interstitial N at the (10 -6 -4 1)/(8 -6 -2 -9) asymmetric grain boundary (70°) of hcp Ru, 130 sites prescreened with a machine-learned potential, this one at rank 16 from the most stable, 0.99 solute atoms per square nanometre by r²SCAN => shortest N-Ru distance 2.01 Å, Bader charge of the N solute -1.08 e, Voronoi volume of the N solute 9.4 Å³